Calculated properties

Compound & Space group & Case & Functional & Remark & Result & measured \\
\hline
rhombohedral ZrHf4Nb3N8 & R3m & at p = 10 GPa & AM05 & - & density of states within about 0.4 eV of the Fermi level 0.304 states/eV per atom & - \\
trigonal ZrWMo4N6 & P3m1 & at p = 4 GPa & GGA-PBEsol & - & density of states within about 0.4 eV of the Fermi level 0.407 states/eV per atom & - \\
monoclinic Ta2Nb3TiC6 & Pm & - & r²SCAN & - & density of states within about 0.4 eV of the Fermi level 0.325 states/eV per atom & - \\
Rh2Co4CuAl7 & Amm2 & +5.4% shear strain between [100] and [010] & GGA-PBEsol & - & density of states within about 0.4 eV of the Fermi level 0.443 states/eV per atom; energy relative to the unstrained cell 14.81 meV/atom & - \\
cubic dititanium carbide & - & ε_biax = +1.5% in the (001) plane & GGA-PBEsol & - & density of states within about 0.4 eV of the Fermi level 0.547 states/eV per atom & - \\
B2 MnAu & Pm-3m & ε_biax = -3% in the (111) plane & GGA-PBE & - & density of states within about 0.4 eV of the Fermi level 0.586 states/eV per atom; largest spin moment on one atom 3.722 μB; energy relative to the unstrained cell 25.00 meV/atom; mean in-plane stress, positive in tension -8.323 GPa & unstrained MnAu (body-centred tetragonal, c/a < 1, P4/mmm): ordered moment 4.2 μB (for Mn) \\
Sn3O & P312 & - & GGA-PBEsol & - & density of states within about 0.4 eV of the Fermi level 0.395 states/eV per atom & - \\
WSi2C3 & P3m1 & - & GGA-PBEsol & - & density of states within about 0.4 eV of the Fermi level 0.264 states/eV per atom & - \\
TiTaC2 & P2/m & +1.5% uniaxial strain along [001], other dimensions held & GGA-PBE & - & density of states within about 0.4 eV of the Fermi level 0.296 states/eV per atom & - \\
HfZr5Ti4Si6 & Amm2 & - & GGA-PBEsol & - & density of states within about 0.4 eV of the Fermi level 0.599 states/eV per atom & - \\
hexagonal EuCo2Al9 & P6/mmm & uniaxial [1-100] strain of +1.5% & GGA-PBE & - & density of states within about 0.4 eV of the Fermi level 0.506 states/eV per atom; spin polarisation near the Fermi level 55.46 %; largest spin moment on one atom 6.597 μB; energy relative to the unstrained cell 1.414 meV/atom; uniaxial stress, positive in tension 1.878 GPa & - \\
Rh2Ni3Al10 & P4/mmm & +4.5% biaxial strain in the (001) plane, other dimensions held & GGA-PBE & - & density of states within about 0.4 eV of the Fermi level 0.440 states/eV per atom; energy relative to the unstrained cell 45.66 meV/atom; mean in-plane stress, positive in tension 9.287 GPa & - \\
NbTa3O8 & Cm & - & GGA-PBE & - & density of states within about 0.4 eV of the Fermi level 0.277 states/eV per atom & - \\
cubic KLiTi4O8 & F-43m & - & GGA-PBE & - & density of states within about 0.4 eV of the Fermi level 0.371 states/eV per atom & - \\
tetragonal La3BiAl2O9 & P4/mmm & - & GGA-PBEsol & doubtful & density of states within about 0.4 eV of the Fermi level 0.270 states/eV per atom & - \\
trigonal CaCdPd5Zn5 & P3m1 & - & GGA-PBEsol & - & density of states within about 0.4 eV of the Fermi level 0.432 states/eV per atom & - \\